α-quartz silicon(IV) oxide, Ga interstitial migration, path: the lowest for long-range travel along one line, charge +1 / r²SCAN (remark: not checked against measurements) / migration barrier at a hydrostatic volumetric strain of -1.5% 0.041 eV / migration barrier at a hydrostatic volumetric strain of +1.5% 0.038 eV / activation energy for migration under -2% biaxial strain in the (001) plane 0.050 eV / activation energy for migration under +2% biaxial strain in the (001) plane 0.035 eV / diffusion barrier for the most favourable orientation under uniaxial [100] loading, strain -1% 0.023 eV / diffusion barrier for the most favourable orientation under uniaxial [100] loading, strain +1% 0.016 eV
neutral Si–O bond hydrolysis in Si(OH)₃–OSiH₃ (SiO₂ cluster model) in water, associative route in pure H₂O, 6 explicit waters in addition to the reactants / ωB97M-V/SMD//B3LYP-D4 (remark: this method missed its lab check) / product complex (PC) electronic energy relative to infinitely separated reactants -34.2 kJ mol⁻¹
InGaZnO₄ with an amorphous structure, H atom (neighbours In at 1.73 Å (which has 3 O), In at 2.08 Å (5 O); nearest O at 2.40 and 2.80 Å) at an O vacancy holding one H (charge -1; as H on metal; the missing O was bonded to 3 In and 1 Zn; nearest metals Zn at 1.5 Å, Zn at 1.7 Å, Zn at 1.8 Å, Zn at 2.4 Å and Zn at 3.2 Å) / LAK on r2SCAN geometries (remark: such values missed their lab check, which had only other elements; a learned potential made the glass; metals trap two of the electrons, and in HSE06 such forms are almost never as stable as charge +1; includes a lasting rearrangement of the glass) / ²H quadrupolar coupling constant (C_Q) 0.078 MHz / EFG tensor asymmetry 0.07
the reaction Ru(C6H6)(chd)* → Ru(cyclo[CH2CHCHCHCHCH])(C6H6)* + H* on Ru(0001) precovered with 7.5 NH per nm², 1.59 nm² cell, chd: 1,3-cyclohexadiene / optB88-vdW//rev-vdW-DF2 (remark: the same calculation in rev-vdW-DF2 missed its lab check on clean surfaces' barriers) / E_TS − E_IS, with the adsorbed reactant as initial state 1.03 eV
reaction MoH2(cyclo[C(CHCH3)CHCHCHCH])(EtCp)* → MoH2(EtCp)* + cyclo[C(CHCH3)CHCHCHCH]* on Mo(110) / harmonic transition-state theory on RPBE//rev-vdW-DF2 / log10(k_1/s⁻¹), forward step, T = 200 °C 11.8 / log10(k_1/s⁻¹), forward step, T = 300 °C 12.0 / log10(k_1/s⁻¹), forward step, T = 400 °C 12.2 / log10 of the reverse rate constant in s⁻¹ at 300 °C, per site at unit coverages 5.4
Si₄₄N₆₂H₂₆ supercell representing amorphous SiN:H with 20 at% H, reaction Si-H + HF → Si-F + H2 of one molecule with one Si-H bond, one bond (1.47 Å) selected as representative, nearest neighbors of the attacked Si: H 1.47 Å, N 1.74 Å, N 1.75 Å, N 1.77 Å, leaving H bonded to 1 Si / r2SCAN+rVV10 (remark: the glass is a bond-switching model) / zero-point correction ΔE_ZPE for the intact molecule adjacent to the bond before reaction (vs. isolated molecule and pristine glass) 0.07 eV / zero-point correction to E_TS, with the free gas and the empty glass as reference -0.01 eV / ZPE-corrected minus uncorrected reaction energy (relative to the free gas and the empty glass, by-product released to the gas phase) -0.14 eV
CaRhIn4 [Pmma], r2SCAN structure, axes b < c < a / r2SCAN+SOC / ⟨v_F⟩ 7.87 ×10⁵ m/s
2H-tungsten(IV) sulfide, Er incorporated on the W sublattice (ErW) / HSE06 / nearest-neighbour Er–S distance, charge state -1 2.55 Å / magnitude of the Er displacement from its lattice site for defect charge -1 0.01 Å / nearest-neighbour Er–S distance, charge state -2 2.55 Å / magnitude of the Er displacement from its lattice site for defect charge -2 0.01 Å / nearest-neighbour Er–S distance, charge state -3 2.55 Å / magnitude of the Er displacement from its lattice site for defect charge -3 0.01 Å
NH₂- and H-passivated Si(100)-2×1 with one of each per dimer, lined up on opposite sides of the dimer row, reaction N-H* + Zr(NMe2)4 → N-Zr(NMe2)3* + HNMe2 (first ligand exchange), 1.18 nm² surface cell / transition-state theory on HSE06-D3(BJ)//r2SCAN+rVV10 with a ωB97M-V cluster correction (remark: r2SCAN+rVV10 missed its lab check on barriers) / log_10 k(100 °C) for barrier crossing by the adsorbed reactant (k in s⁻¹) 5.3 / log_10 k(200 °C) for barrier crossing by the adsorbed reactant (k in s⁻¹) 6.6 / log_10 k(300 °C) for barrier crossing by the adsorbed reactant (k in s⁻¹) 7.5 / log_10 k(400 °C) for barrier crossing by the adsorbed reactant (k in s⁻¹) 8.1
Al [Fm-3m], Zr on Al's site / PBEsol + defect scattering theory / Δρ_0/c in the dilute limit 6.05 μΩ cm per at.%
α-aluminum(III) oxide, Zn incorporated on the Al sublattice (ZnAl), q = -1, without phonon-carrier scattering, orientational average / HSE06 (partly with r2SCAN force constants) + T-matrix and Boltzmann transport (remark: the same calculation in r2SCAN missed its lab check on dopants that give free carriers; the defect's scattering is probably a little low) / lattice thermal conductivity at room temperature for a defect concentration of 1 × 10¹⁷ cm⁻³ 37.3 W/mK / lattice thermal conductivity at room temperature for a defect concentration of 1 × 10¹⁸ cm⁻³ 37.2 W/mK / 300 K lattice thermal conductivity at a defect density of 1E19 cm-3 36.2 W/mK / lattice thermal conductivity κ_L (300 K, 1e20 defects/cm³) 30.2 W/mK / k_L (300 K, defect conc. 1e21 cm⁻³) 17.6 W/mK
dissociation of adsorbed CH₃NCH₂ into adsorbed CH₃NCH and H on the Al/Rh-terminated RhAl(110) surface / rev-vdW-DF2 / breaking C-H bond distance at the TS 1.54 Å / magnitude of the imaginary frequency at the transition state in the rigid-slab approximation 716 1/cm / net QTAIM charge on the adsorbate in the transition state -0.67 e / ZPE(TS) − ZPE(reactant state) -0.13 eV
gas-phase oxidative addition CuCp + NH3 → CuH(NH2)Cp / transition-state theory with Eckart tunneling on ωB97M-V//ωB97X-D3(BJ) (remark: this method missed its lab check on rates; needs a change of spin, so may be far slower; may be far slower at low pressure; the pair may be trapped as a complex; a path in another spin may be far faster) / base-10 logarithm of the probability of reaction per collision on the triplet surface at 100 °C in the high-pressure limit -35.5 / base-10 logarithm of the probability of reaction per collision on the triplet surface at 200 °C in the high-pressure limit -28.6 / base-10 logarithm of the probability of reaction per collision on the triplet surface at 300 °C in the high-pressure limit -24.0 / base-10 logarithm of the probability of reaction per collision on the triplet surface at 400 °C in the high-pressure limit -20.7
isolated Au adatom on W(110) / RPBE (remark: the same calculation in r2SCAN+rVV10 missed its lab check on metal adatoms) / E_b of the adatom relative to the free atom (negative = bound) -3.204 eV
gaseous Cr(Me-amd)3, Me-amd: N,N'-dimethylacetamidinato / PBE0-D3(BJ) / dipole moment μ 0.17 D / HOMO energy level -4.94 eV / calculated HOMO-LUMO separation 4.65 eV / ZPE 1030.0 kJ mol⁻¹ / standard molar entropy at 298 K 777 J/(mol K) / wavenumber of the strongest IR-active mode in the harmonic approximation 1615 1/cm
alpha-quartz germanium(IV) oxide, F incorporated on the O sublattice (FO) / r2SCAN with HSE06 band edges (remark: this method missed its lab check on levels) / ZPL (h⁺ capture at q = -1) 3.63 eV / lattice relaxation energy for hole capture by the -1 charge state 1.93 eV / ⟨ħω⟩ (h⁺ capture, initial q = -1) 36 meV / ΔE_b (classical, nonradiative hole capture, q = -1) 0.38 eV / emission linewidth at room temperature for hole capture by the -1 charge state 0.80 eV
the aqueous oxidation of the Ge-Si bond of GeH(GeH3)2-SiH3 (a cluster model of SiGe) by HO2⁻, 3 further explicit waters, etchant at 1 mol/L, multistep oxidation / PBE0-D3(BJ)/SMD//B3LYP-D4 (remark: this method missed its lab check; the vibrations don't confirm a saddle) / free energy of the second transition state (Ge–Si bond breaking) relative to the isolated reactants at 25 °C 44.2 kJ mol⁻¹
4H-SiC(0001) with a monolayer of H (one on each outermost Si atom), etch step (*C)2SiF2 + HF(g) → (*C)SiF3 + *CH (HF breaking the Si-C back bond; once the site has reacted with 1 HF), 0.98 nm² supercell / rev-vdW-DF2//r2SCAN+rVV10 (remark: not checked against measurements; on the hexagonally stacked one of this polytype's two terraces) / energy of adsorption before reaction (negative = favourable) -0.19 eV
ferroelectric lithium metaniobate [R3c], Ti interstitial (Tiᵢ), using elemental reference phases for the atomic chemical potentials / r2SCAN with HSE06 band edges (remark: a lower state may be missing; the guest may have taken a host atom's site; not checked against measurements) / energy of defect formation with the Fermi level at the gap centre -6.90 eV / energetically most favorable charge state, Fermi level halfway between VBM and CBM 4 e
baddeleyite-type hafnium(IV) oxide, W incorporated on the Hf sublattice (WHf), spin state with total moment 2 μB for defect charge 0 and 3 μB for defect charge -1 / r²SCAN (remark: from an extrapolated curve; such values missed their lab check) / Franck–Condon relaxation energy in charge state -1 after a vertical transition from charge state 0 1.20 eV / Huang-Rhys parameter for charge state -1, from the relaxed geometry of charge state 0 42
Ru6 cluster adsorbed on clean IrO₂(110), most stable structure located, not reacted with the substrate / RPBE (remark: the same calculation in r2SCAN+rVV10 missed its lab check; the thin slab distorts) / ΔE per atom relative to bulk metal 1.15 eV / average binding energy per atom of the supported cluster, free-atom reference (positive = bound) 4.83 eV / fragmentation energy into adsorbed clusters of 4 and 2 atoms 1.85 eV / fragmentation energy into adsorbed clusters of 3 and 3 atoms 3.44 eV
O vacancy occupied by two H in amorphous In-Ga-Zn oxide with In:Ga:Zn = 3:2:1 / HSE06 (relaxed in HSE06) (remark: a learned potential made the glass; not checked against measurements) / standard deviation over vacancy sites of the energy change per H on trapping H from H₂ gas, charge 0 for the empty and 0 for the filled vacancy, Fermi level at the conduction band minimum (CBM) 0.24 eV / standard deviation over vacancy sites of the energy change per H on trapping H from H₂ gas, charge +2 for the empty and 0 for the filled vacancy, Fermi level at the conduction band minimum (CBM) 0.28 eV
clean α-MoO₃(010) surface, ligand transfer O* + COF2 → O-COF* + F*, which hands F to a top Mo atom (originally bonded to 6 O), surface unit cell of 1.29 nm² / r2SCAN+rVV10 (remark: not checked against measurements; the slab may be too thin) / energy barrier from the adsorbed state 1.50 eV / E_TS − E_separated reactants 1.19 eV / energy barrier for the back reaction 1.08 eV / overall barrier height, max(E_j − E_i) for state j after state i 1.50 eV
Sc-substituted wurtzite GaN (50% cation-site substitution), film orientation (0001), +2% biaxial strain, Ga₂₄Sc₂₄N₄₈ simulation cell, one quasi-random structure / LDA (remark: not checked against measurements) / a-axis length 3.426 Å / lattice parameter c 4.803 Å
RuTi [Pm3̄m], APB on (110), fault vector 1/2[11̄1] / r²SCAN (remark: rough) / normal displacement across the fault (positive for expansion) 0.12 Å
the gas-phase protolysis IrH(CO)4 + N2H4 → Ir(NH2NH)(CO)4 + H2 / ωB97X-D3(BJ) / second-product H–H separation for the newly formed bond 0.76 Å / order of the new H–H bond in the second reaction product from Mayer analysis 1.00
nonpolar orthorhombic Pbcn HfO₂ co-doped with 3.12% La on the cation sublattice and 1.56% F on the anion sublattice, fully relaxed, single Hf₃₁LaO₆₃F SQS / r2SCAN+rVV10 (remark: not checked against measurements) / shortest pseudocubic lattice parameter 4.929 Å / middle pseudocubic lattice parameter 5.219 Å / longest edge of the pseudocubic cell 5.722 Å
NO adlayer on the Al-terminated γ-TiAl(110) surface, 1.37 nm² surface supercell / optB88-vdW//rev-vdW-DF2 (remark: not checked against measurements; at best metastable in rev-vdW-DF2; the program warned about an electronic state) / average E_ads at 11.7 adsorbates/nm², negative for exothermic adsorption -2.71 eV
acac* + N₂H₄* → Hacac* + NH₂NH* on Ir(111), Hacac: acetylacetone (enol), acac: acetylacetonate / r2SCAN+rVV10//rev-vdW-DF2 (remark: the same calculation in rev-vdW-DF2 missed its lab check) / E_TS − E_IS, with the reactants adsorbed separately as the initial state 0.18 eV
gaseous Pt(OAc)⁻, singlet, rearranged, anion of: (acetato)platinum / ωB97X-D3(BJ) / E_ZPE 1.383 eV / lowest vibrational frequency in the harmonic approximation 100 1/cm / highest normal-mode frequency (harmonic) 3154 1/cm
reaction of Br₂ with SiH₂(SiH₃)₂ in water to give SiH₃Br and SiH₂Br(SiH₃), 1 molar in pure water, molecules treated as undissociated, explicit solvent omitted / DLPNO-CCSD(T)/CBS//B3LYP-D4 plus ωB97M-V/SMD solvation (remark: checked against only a few measurements) / Gibbs free energy of reaction at 25 °C -267.9 kJ mol⁻¹
amorphous Si3N4 with 4.3 NH2 and 4.3 NH per nm², band of the antisymmetric Si-N stretch of NH bonded to two Si (one mode per cell), 1.2 nm² cell / r2SCAN+rVV10 (remark: one small patch, and a learned potential made the glass) / bond length averaged over the stretching bonds 1.694 Å / bond-projected interatomic force constant in Cartesian coordinates 22.2 eV/Å² / portion of the band attributable to the stated motion 56 %